Computed values

rock-salt PbSe, Zr_Pb defect, 1 in 16 by PBEsol (remark: doubtful: the moment doesn't fit the electron count, so bands are partly filled on this k-mesh) => computed largest gap near E_F 0.536 eV, computed occupied-unoccupied gap 0.000 eV; vs lab value: undoped PbSe (Fm-3m): band gap = 0.27 eV (approximate)
Li1 S2 Y1 (I4_1/amd), (001) face, 11.0 Å film by EV93 => CBM depth below vacuum 2.42 eV